Calculated properties

At the r²SCAN level, intermetallic MgAg6Zn in P-6m2 shows a L* value of 96, an a* value of -1, a CIELAB yellow-blue coordinate b* of 7 and a C* value in CIELAB color space of 7.
At the r²SCAN level, BaCu2In in P63/mmc shows a L* value of 80, an a* value of -6, a CIELAB yellow-blue coordinate b* of 21 and a C* value in CIELAB color space of 21.
At the r²SCAN level, intermetallic TaPt9Zn2 in P4/mmm shows a L* value of 84, an a* value of -2, a CIELAB yellow-blue coordinate b* of -1 and a C* value in CIELAB color space of 2.
According to r²SCAN, intermetallic Sr4GaAl in P4/mmm has a L* value of 80, an a* value of 2, a CIELAB yellow-blue coordinate b* of 14 and a C* value in CIELAB color space of 14.
At the r²SCAN level, intermetallic La2IrSn4 in Amm2 shows a L* value of 74, an a* value of 2, a CIELAB yellow-blue coordinate b* of 2 and a C* value in CIELAB color space of 2.
At the r²SCAN level, ZrTiCS in P-3m1 shows a L* value of 72, an a* value of 3, a CIELAB yellow-blue coordinate b* of 10 and a C* value in CIELAB color space of 10.
According to r²SCAN, the lanthanum chromium carbide La3CrC3 in Cmcm has a L* value of 70, an a* value of -1, a CIELAB yellow-blue coordinate b* of 3 and a C* value in CIELAB color space of 3.
According to r²SCAN, intermetallic SrAg5Ga2 in Immm has a L* value of 90, an a* value of -2, a CIELAB yellow-blue coordinate b* of 10 and a C* value in CIELAB color space of 10.
At the r²SCAN level, intermetallic La3Au2Zn in P4/mmm shows a L* value of 84, an a* value of -7, a CIELAB yellow-blue coordinate b* of 8 and a C* value in CIELAB color space of 10.
At the r²SCAN+U level, Sr2MnO3Cl in P4/nmm shows a L* value of 39, an a* value of 2, a CIELAB yellow-blue coordinate b* of 3 and a C* value in CIELAB color space of 4.
At the r²SCAN level, intermetallic MgZnGa14 in Cmmm shows a L* value of 97, an a* value of 0.00, a CIELAB yellow-blue coordinate b* of 0.00 and a C* value in CIELAB color space of 0.00.
At the r²SCAN level, intermetallic Li2Hg2In in P4/mbm shows a L* value of 89, an a* value of 4, a CIELAB yellow-blue coordinate b* of 3 and a C* value in CIELAB color space of 5.